DFT results

Mn_Pd (10-fold site) in a sheet of Pd₅SnSe₂ (1 of 20 replaced) was studied in r²SCAN (remark: doubtful: the moment doesn't fit the electron count, so bands are partly filled on this k-mesh), where its total spin magnetic moment of the cell equals 4.108 Bohr magnetons and its maximum local spin moment equals 4.005 Bohr magnetons.
Neutral Vac_As (site 1 of 2) in MnHfAs₂O₈ (space group I4̄m2) (36-atom supercell) was studied in r2SCAN+rVV10 (remark: not the ground state), where its total spin magnetic moment of the cell equals 10 Bohr magnetons and its maximum local spin moment equals 4.068 Bohr magnetons.
Within GGA-PBEsol, Sn_Bi in NaBiZr₂O₆ (space group R3) (1 of 4 replaced) is found to have a total spin magnetic moment of the cell of 1 Bohr magnetons and a maximum local spin moment of 0.209 Bohr magnetons.
Within optB86b-vdW, Sb_Se in ordered BaSe₀.₂₅Te₀.₇₅ (space group Cmmm) (1 of 4 replaced) is found to have a total spin magnetic moment of the cell of 0.999 Bohr magnetons and a maximum local spin moment of 0.245 Bohr magnetons.
Sn_Ga in LiZn₂GaSe₄ (space group I4̄2m) (1 of 4 replaced) was studied in N12 (remark: doubtful), where its total spin magnetic moment of the cell equals 0.097 Bohr magnetons and its maximum local spin moment equals 0.016 Bohr magnetons.
P_O (site 5 of 5) in Lu₂Si₂O₇ (space group P2₁/m) (1 of 28 replaced) was studied in TASK, where its total spin magnetic moment of the cell equals 1 Bohr magnetons and its maximum local spin moment equals 0.368 Bohr magnetons.
Neutral Vac_Mn in wurtz-stannite Cu₂MnSiS₄ (32-atom supercell) was studied in DFT-LDA, where its total spin magnetic moment of the cell equals 13 Bohr magnetons and its maximum local spin moment equals 4.517 Bohr magnetons.
Bi_Te (site 4 of 4) in ordered Hg₀.₂₅Zn₀.₇₅Te (space group R3m) (1 of 16 replaced) was studied in r²SCAN (remark: doubtful: the moment doesn't fit the electron count, so bands are partly filled on this k-mesh), where its total spin magnetic moment of the cell equals 0.556 Bohr magnetons and its maximum local spin moment equals 0.100 Bohr magnetons.
Te_Al in Al₂O₃ (space group Pbcn) (12.5% Te doping) was studied in mTASK, where its total spin magnetic moment of the cell equals 0.996 Bohr magnetons and its maximum local spin moment equals 0.532 Bohr magnetons.
A neutral Na interstitial in Na2ThF6 (space group P-31m) (27-atom cell) was studied in mBEEF, where its total spin magnetic moment of the cell equals 1 Bohr magnetons and its maximum local spin moment equals 0.329 Bohr magnetons.
Within r²SCAN, Pt_Al in double perovskite Sr₂AlTaO₆ (1 of 4 replaced) (remark: doubtful) is found to have a total spin magnetic moment of the cell of 0.481 Bohr magnetons and a maximum local spin moment of 0.314 Bohr magnetons.
F_O in Sr₃NiPbO₆ (space group R3̄c) (1 of 24 replaced) was studied in r²SCAN, where its total spin magnetic moment of the cell equals 9 Bohr magnetons and its maximum local spin moment equals 1.639 Bohr magnetons.